DFT results

Compound & System & Method & Remark & Result \\
\hline
AlF on the Al/Co-terminated (110) surface of CoAl & - & rev-vdW-DF2 & - & zero-point energy change on adsorption 0.05 eV; net Bader charge on the adsorbate 0.74 e; work function change on adsorption (one adsorbate per 0.91 nm²) 0.49 eV; highest harmonic wavenumber of the adsorbate 827 cm-1 \\
AlH3(N(CH3)3)/IrAl(110) (Al/Ir termination) & - & rev-vdW-DF2 & - & zero-point energy change on adsorption 0.04 eV; net Bader charge on the adsorbate 0.89 e; work function change on adsorption (one adsorbate per 1.02 nm²) -1.77 eV; highest harmonic wavenumber of the adsorbate 3045 cm-1 \\
adsorbed cyclo-C(CH2CH3)CH2CH2CH2CH on the (211) surface of iridium & - & rev-vdW-DF2 & - & zero-point energy change on adsorption -0.05 eV; net Bader charge on the adsorbate -0.07 e; work function change on adsorption (one adsorbate per 1.09 nm²) -0.89 eV; highest harmonic wavenumber of the adsorbate 3014 cm-1 \\
AlH3* on Ni(111) & - & rev-vdW-DF2 & - & zero-point energy change on adsorption 0.03 eV; net Bader charge on the adsorbate 0.42 e; work function change on adsorption (one adsorbate per 0.85 nm²) -0.64 eV; highest harmonic wavenumber of the adsorbate 1394 cm-1 \\
MoF5 on Si-terminated hexagonal MoSi2(10-11) & - & rev-vdW-DF2 & the surface itself rearranges & zero-point energy change on adsorption 0.02 eV; net Bader charge on the adsorbate -2.23 e; work function change on adsorption (one adsorbate per 1.07 nm²) 0.43 eV; highest harmonic wavenumber of the adsorbate 622 cm-1 \\
atomic Cl adsorbed on Al/Sc-terminated Al3Sc(111) & - & rev-vdW-DF2 & - & zero-point energy change on adsorption 0.02 eV; net Bader charge on the adsorbate -0.81 e; work function change on adsorption (one adsorbate per 1.16 nm²) 0.10 eV; highest harmonic wavenumber of the adsorbate 224 cm-1 \\
chd adsorbed on Si-terminated tetragonal WSi2(112) & chd: 1,3-cyclohexadiene & rev-vdW-DF2 & - & zero-point energy change on adsorption 0.05 eV; net Bader charge on the adsorbate -1.07 e; work function change on adsorption (one adsorbate per 1.24 nm²) -0.46 eV; highest harmonic wavenumber of the adsorbate 3075 cm-1 \\
surface-bound CH4 on aluminum-terminated RuAl(100) & - & rev-vdW-DF2 & - & zero-point energy change on adsorption 0.02 eV; net Bader charge on the adsorbate -0.03 e; work function change on adsorption (one adsorbate per 1.07 nm²) -0.05 eV; highest harmonic wavenumber of the adsorbate 3056 cm-1 \\
RuCl2(CO)3 adsorbed on Ru/Si-terminated CsCl-type RuSi(110) & - & rev-vdW-DF2 & - & zero-point energy change on adsorption -0.03 eV; net Bader charge on the adsorbate -0.99 e; work function change on adsorption (one adsorbate per 0.97 nm²) 0.49 eV; highest harmonic wavenumber of the adsorbate 2053 cm-1 \\
Mo(PhEt)2 adsorbed on Mo(111) & PhEt: ethylbenzene & rev-vdW-DF2 & some starts fell apart, so it may be short-lived & zero-point energy change on adsorption -0.21 eV; net Bader charge on the adsorbate -0.72 e; work function change on adsorption (one adsorbate per 1.55 nm²) -0.57 eV; highest harmonic wavenumber of the adsorbate 3119 cm-1 \\
CH3 adsorbed on Si-terminated ZrSi2(021) (axes c < a < b) & - & rev-vdW-DF2 & - & zero-point energy change on adsorption 0.15 eV; net Bader charge on the adsorbate -0.67 e; work function change on adsorption (one adsorbate per 0.92 nm²) -0.37 eV; highest harmonic wavenumber of the adsorbate 3025 cm-1 \\
cod adsorbed on Ru(0001) & cod: 1,5-cyclooctadiene & rev-vdW-DF2 & - & zero-point energy change on adsorption -0.16 eV; net Bader charge on the adsorbate -0.56 e; work function change on adsorption (one adsorbate per 1.02 nm²) -1.40 eV; highest harmonic wavenumber of the adsorbate 2979 cm-1 \\
surface-bound SiH2Br2 on silicon-terminated TaSi2(10-12) & - & rev-vdW-DF2 & some starts fell apart, so it may be short-lived & zero-point energy change on adsorption -0.04 eV; net Bader charge on the adsorbate -0.70 e; work function change on adsorption (one adsorbate per 1.53 nm²) 0.09 eV; highest harmonic wavenumber of the adsorbate 1460 cm-1 \\
surface-bound SiHI3 on silicon-terminated Mo3Si(110) & - & rev-vdW-DF2 & - & zero-point energy change on adsorption -0.01 eV; net Bader charge on the adsorbate -0.59 e; work function change on adsorption (one adsorbate per 1.35 nm²) 0.07 eV; highest harmonic wavenumber of the adsorbate 2076 cm-1 \\
Rh(111) surface with adsorbed Rh(acac)(CO)2 & acac: acetylacetonate & rev-vdW-DF2 & - & zero-point energy change on adsorption -0.07 eV; net Bader charge on the adsorbate -0.44 e; work function change on adsorption (one adsorbate per 1.57 nm²) -0.38 eV; highest harmonic wavenumber of the adsorbate 3044 cm-1 \\
SiClI3 on the Co/Si-terminated (100) surface of CoSi & - & rev-vdW-DF2 & an adsorbate has partly split & zero-point energy change on adsorption -0.01 eV; net Bader charge on the adsorbate -0.43 e; work function change on adsorption (one adsorbate per 1.17 nm²) 0.33 eV; highest harmonic wavenumber of the adsorbate 477 cm-1 \\
surface-bound Al(C2H5)Br2 on aluminum-terminated Al3Ta(110) & - & rev-vdW-DF2 & - & zero-point energy change on adsorption 0 eV; net Bader charge on the adsorbate -0.85 e; work function change on adsorption (one adsorbate per 1.4 nm²) 0.32 eV; highest harmonic wavenumber of the adsorbate 2997 cm-1 \\
CH3C(CH2)CH3 on the N/Ti-terminated (100) surface of TiN & - & rev-vdW-DF2 & - & zero-point energy change on adsorption 0.02 eV; net Bader charge on the adsorbate -0.06 e; work function change on adsorption (one adsorbate per 1.07 nm²) -0.37 eV; highest harmonic wavenumber of the adsorbate 3128 cm-1 \\
AlH2(iPr-amd) adsorbed on Cu(111) & iPr-amd: N,N'-diisopropylacetamidinate & rev-vdW-DF2 & some starts fell apart, so it may be short-lived & zero-point energy change on adsorption 0 eV; net Bader charge on the adsorbate 0.37 e; work function change on adsorption (one adsorbate per 1.41 nm²) -1.29 eV; highest harmonic wavenumber of the adsorbate 3079 cm-1 \\
atomic I adsorbed on N-terminated ε-TaN(10-11) & - & rev-vdW-DF2 & - & zero-point energy change on adsorption 0.01 eV; net Bader charge on the adsorbate -0.48 e; work function change on adsorption (one adsorbate per 1.12 nm²) 0.07 eV; highest harmonic wavenumber of the adsorbate 119 cm-1 \\
WI4 adsorbed on W(110) & - & rev-vdW-DF2 & some starts fell apart, so it may be short-lived & zero-point energy change on adsorption 0.02 eV; net Bader charge on the adsorbate -1.12 e; work function change on adsorption (one adsorbate per 1.14 nm²) -0.97 eV; highest harmonic wavenumber of the adsorbate 160 cm-1 \\
Si(CH3)3(N(C(CH3)(NCH3))(CH3)) adsorbed on Co(0001) & - & rev-vdW-DF2 & - & zero-point energy change on adsorption 0.01 eV; net Bader charge on the adsorbate -0.36 e; work function change on adsorption (one adsorbate per 1.33 nm²) -1.38 eV; highest harmonic wavenumber of the adsorbate 3044 cm-1 \\
atomic I adsorbed on Ni/Si-terminated NiSi(010) (axes b < a < c) & - & rev-vdW-DF2 & - & zero-point energy change on adsorption 0.01 eV; net Bader charge on the adsorbate -0.31 e; work function change on adsorption (one adsorbate per 1.16 nm²) -0.13 eV; highest harmonic wavenumber of the adsorbate 98 cm-1 \\
Cl/HfSi(210) (adatom, Si-terminated surface, b < c < a) & - & rev-vdW-DF2 & - & zero-point energy change on adsorption 0.03 eV; net Bader charge on the adsorbate -0.62 e; work function change on adsorption (one adsorbate per 1.07 nm²) 0.51 eV; highest harmonic wavenumber of the adsorbate 302 cm-1 \\